CaIrPd [Imma, no. 74] was studied in PET-OMat-S (machine-learned potential) (remark: without LO-TO splitting), where its highest zone-center phonon equals 240 cm⁻¹.

Sc₃S₂ [R-3m, no. 166] was studied in PET-OMAD-S (machine-learned potential) (remark: without LO-TO splitting), where its highest zone-center phonon equals 340 cm⁻¹.

Within PET-OMat-S (machine-learned potential), Cd₂InVAs₄ [I-4, no. 82] (remark: without LO-TO splitting) is found to have a highest zone-center phonon of 310 cm⁻¹.

Within SevenNet-l3i5 (machine-learned potential), MoMnIrGe [F-43m, no. 216] (remark: without LO-TO splitting) is found to have a highest zone-center phonon of 216 cm⁻¹.

RbKHgSb [P-6m2, no. 187] was studied in SevenNet-l3i5 (machine-learned potential) (remark: without LO-TO splitting), where its highest zone-center phonon equals 109 cm⁻¹.

SrAgTeCl [P4/nmm, no. 129] was studied in PBEsol (remark: without LO-TO splitting), where its highest zone-center phonon equals 233 cm⁻¹.

Within SevenNet-0 (machine-learned potential), IrPt₂AgO₆ [R3, no. 146] (remark: without LO-TO splitting) is found to have a highest zone-center phonon of 512 cm⁻¹.

Within r2SCAN, LaCu₅ [F-43m, no. 216] (remark: without LO-TO splitting) is found to have a highest zone-center phonon of 264 cm⁻¹.